First-principles data

According to HSE, neutral antisite Zr on the Sn sublattice (ZrSn) in a sheet of Se6Sn2Zr (36-atom cell) has a vertical distance between the top and bottom atoms of 3.149 Å, an average outward breathing displacement of the defect's nearest neighbours of -0.004 Å and a maximum change in position of a host atom of 0.071 Å. According to MACE-MPA-0 (machine-learned potential), CaHfO8Sr5 [No. 71] has a V/N of 17.2 Å3/atom. At the GGA-PBEsol level, a neutral Zn vacancy in CaAu6Zn6 [P6/mmm] (39-atom cell, from the pure elements) shows a formation energy E_f of 0.95 eV. According to DD-r²SCANH, Cd3Cl8K3O [No. 1] (far pair) (remark: doubtful) has a calculated max. energy gap near E_F of 4.580 eV. At the rMS-RPBEl level, Pd substituting for Au in Ca2AuAg [Fm-3m] (1 in 8) shows a mean density of states in a window of roughly ±0.4 eV centred on E_F of 0.591 states/eV per atom. At the HSE level, Al3As2Ga3P4 [No. 6] shows a calculated max. energy gap near E_F of 2.127 eV and a calculated ε(lowest unoccupied) − ε(highest occupied) of 2.127 eV. According to r²SCAN, a neutral missing S atom (VS) (site 7 of 7) in Mo3S7SeTi [No. 6] (24-atom cell) has a mean density of states in a window of roughly ±0.4 eV centred on E_F of 0.365 states/eV per atom. At the r²SCAN level, the (110) surface of Ta2VFe [P4/mmm] (4.3 Å film) (remark: doubtful) shows a work function Φ of 4.43 eV. According to PBEsol+D3, Mg on the In site (MgIn) (5-fold site) in Cd3In2O6 [No. 160] (1 in 6) (remark: doubtful: a missing or small moment may come from starting with too little spin, or none) has a total magnetization of the cell of 0.000 μ_B and a max. atomic spin moment m_s of 0.000 μ_B. At the PBEsol+DMFT level, a (010)-oriented NTiZr2 surface [No. 71] (6.1 Å film) shows a maximum PM-phase persistent d-shell moment of 0.211 μ_B, a highest instantaneous on-site magnetic moment of the d electrons of 1.615 μ_B and a mass enhancement factor of 1.113. At the GGA-PBEsol level, a neutral native Sr interstitial (Sr_i) in SbScSr [No. 129] (24-atom cell, from the pure elements) shows a formation energy E_f of 2.83 eV. At the r²SCAN level, the (10-11) surface of Mo2O3 [R-3c] (9.7 Å film) shows an average nearest-neighbor distance ⟨d_NN⟩ of 1.994 Å, a slab thickness d between the centres of the outermost atoms of 9.062 Å and a minimum distance between any two atoms of 1.852 Å. According to GGA-PBEsol, a (10-10)-oriented InLaPdPt surface [No. 186] (12.0 Å film) has a work function Φ of 3.46 eV. At the r²SCAN+rVV10 level, a neutral missing Ni atom (VNi) (next to 1 Cu and 11 Ni) in CuNi8 [No. 139] (27-atom cell, Ni-rich) (remark: doubtful: it includes the strain energy of another functional's geometry) shows a formation energy E_f of 1.65 eV. According to MGGAC, Fe on the Pt site (FePt) in 1T-platinum diselenide (1 in 9) has a mean density of states in a window of roughly ±0.4 eV centred on E_F of 0.148 states/eV per atom, a spin polarization near E_F of -9.84 %, a total magnetization of the cell of 0.938 μ_B and a max. atomic spin moment m_s of 1.119 μ_B. At the SOGGA11 level, Rh on the Pt site (RhPt) in PtSSe [No. 166] (1 in 8) (remark: doubtful: it includes the strain energy of another functional's geometry) shows a ΔE_sub of -0.22 eV.